Simulation summary

r2SCAN molecular dynamics gives a struck C lattice atom in SiC (P6$_{3}$mc, No. 186) (4H, one of the symmetry-inequivalent sites, CN = 4 (Si), 192-atom box, 0 K, E$_{PKA}$ = 22.6 eV, directed away from a NN ~3° off the bond line, 68° to the closest NN direction, 112° to c, impact parameter b = 1.6 Å for Si at 3.2 Å downrange, single run) a recoil atom kinetic energy after 2.36 fs of 20.98 eV, a recoil atom kinetic energy after 3.55 fs of 19.59 eV, a recoil atom kinetic energy after 4.77 fs of 18.05 eV, a recoil atom kinetic energy after 7.33 fs of 14.42 eV, a recoil atom kinetic energy after 10.92 fs of 9.06 eV and a recoil atom kinetic energy after 16.38 fs of 5.94 eV.

r2SCAN molecular dynamics gives a struck N lattice atom in BN (F-43m, No. 216) (single 29.7 eV recoil event in a 184-atom cell at 0 K, 4-fold B coordination, launched ~3° from [100] and 52° from the vector to a bonded neighbour, initial line of flight passing 0.2 Å from the N atom 3.6 Å ahead) a recoil atom kinetic energy after 2.78 fs of 24.65 eV, a recoil atom kinetic energy after 3.92 fs of 21.11 eV, a recoil atom kinetic energy after 5.13 fs of 17.51 eV, a recoil atom kinetic energy after 7.83 fs of 11.38 eV, a recoil atom kinetic energy after 12.1 fs of 6.04 eV and a recoil atom kinetic energy after 17.83 fs of 2.33 eV.